Calculated properties

RbCuSb2Te4 (Cmcm) by r2SCAN+rVV10 => calculated band gap 0.12 eV
CaLi2H4 (Cm, monoclinic) by r²SCAN => net moment 0.00 μB/atom